{"compound": "cubic perovskite PbTiO3", "system": "started as Pmmm", "method": "DFT (PBEsol)", "relative total energy (P4mm phase taken as zero) [meV per atom]": 17.95}